monoclinic Ca₂GaSn₂ (C2/m, monoclinic) by r²SCAN => unscreened Drude ħω_p 2.39 eV, lowest of the three principal unscreened plasma energies 2.32 eV, energy of the lowest-lying plasmon 12.61 eV, solar absorptivity of the opaque material 47 %, light transmittance τv of a 10 nm layer 21 %, hyperbolic bandwidth 0.00 eV
tetragonal PrAgSb₂ (P4/nmm, tetragonal) by r2SCAN+rVV10 => unscreened Drude ħω_p 4.56 eV, lowest of the three principal unscreened plasma energies 1.55 eV, energy of the lowest-lying plasmon 14.19 eV, solar absorptivity of the opaque material 47 %, light transmittance τv of a 10 nm layer 29 %, hyperbolic bandwidth 0.55 eV
monoclinic Zr₄Cu₂In₅ (P2/m, monoclinic) by r²SCAN => unscreened Drude ħω_p 2.93 eV, lowest of the three principal unscreened plasma energies 1.90 eV, energy of the lowest-lying plasmon 14.05 eV, solar absorptivity of the opaque material 45 %, light transmittance τv of a 10 nm layer 21 %, hyperbolic bandwidth 0.00 eV
tetragonal VCoRhGe (I-4m2, tetragonal) by r²SCAN => unscreened Drude ħω_p 3.00 eV, lowest of the three principal unscreened plasma energies 2.76 eV, energy of the lowest-lying plasmon 17.30 eV, solar absorptivity of the opaque material 42 %, light transmittance τv of a 10 nm layer 12 %, hyperbolic bandwidth 0.00 eV
orthorhombic Ru₂PdAl₃ (Cmmm, orthorhombic) by r²SCAN => unscreened Drude ħω_p 4.95 eV, lowest of the three principal unscreened plasma energies 4.13 eV, energy of the lowest-lying plasmon 20.56 eV, solar absorptivity of the opaque material 47 %, light transmittance τv of a 10 nm layer 28 %, hyperbolic bandwidth 0.00 eV
Rb2K3BaBr6 (C2/m) by r2SCAN+rVV10 => unscreened Drude ħω_p 1.76 eV, lowest of the three principal unscreened plasma energies 1.19 eV, energy of the lowest-lying plasmon 1.47 eV, interband absorption onset energy 5.87 eV, width of the transparent region above the plasmon frequency 4.40 eV, solar absorptivity of the opaque material 84 %
tetragonal HfNi₇P₂ (I4/mmm, tetragonal) by r²SCAN => unscreened Drude ħω_p 3.64 eV, lowest of the three principal unscreened plasma energies 2.50 eV, energy of the lowest-lying plasmon 8.41 eV, plasmonic quality factor −ε1/ε2 at 633 nm 0.14, solar absorptivity of the opaque material 43 %, light transmittance τv of a 10 nm layer 21 %
tetragonal ScTi₂ZnN (P4/mmm, tetragonal) by r²SCAN => unscreened Drude ħω_p 3.01 eV, lowest of the three principal unscreened plasma energies 2.42 eV, energy of the lowest-lying plasmon 14.83 eV, solar absorptivity of the opaque material 49 %, light transmittance τv of a 10 nm layer 22 %, hyperbolic bandwidth 0.00 eV
monoclinic Sr₂GaAl₂ (C2/m, monoclinic) by r²SCAN => unscreened Drude ħω_p 2.61 eV, lowest of the three principal unscreened plasma energies 1.62 eV, energy of the lowest-lying plasmon 11.20 eV, plasmonic quality factor −ε1/ε2 at 633 nm 0.10, solar absorptivity of the opaque material 50 %, light transmittance τv of a 10 nm layer 36 %
tetragonal MgZr₁₂Al₃ (P4/mmm, tetragonal) by r²SCAN => unscreened Drude ħω_p 2.99 eV, energy of the lowest-lying plasmon 15.95 eV, plasmonic quality factor −ε1/ε2 at 633 nm 0.03, solar absorptivity of the opaque material 38 %, light transmittance τv of a 10 nm layer 20 %, hyperbolic bandwidth 0.00 eV
orthorhombic Zr₂Al₅Si (Pbam, orthorhombic) by r²SCAN => unscreened Drude ħω_p 5.46 eV, lowest of the three principal unscreened plasma energies 5.35 eV, energy of the lowest-lying plasmon 16.68 eV, plasmonic quality factor −ε1/ε2 at 633 nm 0.61, solar absorptivity of the opaque material 31 %, light transmittance τv of a 10 nm layer 31 %
cubic Ra₄Au (Pm-3m, cubic) by r²SCAN => unscreened Drude ħω_p 2.24 eV, energy of the lowest-lying plasmon 3.99 eV, width of the transparent region above the plasmon frequency 0.00 eV, plasmonic quality factor −ε1/ε2 at 633 nm 0.60, solar absorptivity of the opaque material 40 %, light transmittance τv of a 10 nm layer 42 %
cubic LaAuInGa (F-43m, cubic) by r²SCAN => unscreened Drude ħω_p 5.03 eV, energy of the lowest-lying plasmon 12.38 eV, plasmonic quality factor −ε1/ε2 at 633 nm 0.88, solar absorptivity of the opaque material 28 %, light transmittance τv of a 10 nm layer 31 %, average interband ε₂ between 800 and 2500 nm 60
MnSn (P6/mmm) by r²SCAN => unscreened Drude ħω_p 2.49 eV, energy of the lowest-lying plasmon 15.20 eV, plasmonic quality factor −ε1/ε2 at 633 nm 0.04, solar absorptivity of the opaque material 42 %, light transmittance τv of a 10 nm layer 24 %, average interband ε₂ between 800 and 2500 nm 41
tetragonal CaScSe₂ (P4/nmm, tetragonal) by r²SCAN => unscreened Drude ħω_p 3.20 eV, lowest of the three principal unscreened plasma energies 0.81 eV, energy of the lowest-lying plasmon 1.69 eV, width of the transparent region above the plasmon frequency 0.00 eV, solar absorptivity of the opaque material 61 %, light transmittance τv of a 10 nm layer 87 %
orthorhombic CoNi₂ (Immm, orthorhombic) by r²SCAN => unscreened Drude ħω_p 6.84 eV, lowest of the three principal unscreened plasma energies 6.42 eV, energy of the lowest-lying plasmon 11.80 eV, plasmonic quality factor −ε1/ε2 at 633 nm 0.45, solar absorptivity of the opaque material 28 %, light transmittance τv of a 10 nm layer 18 %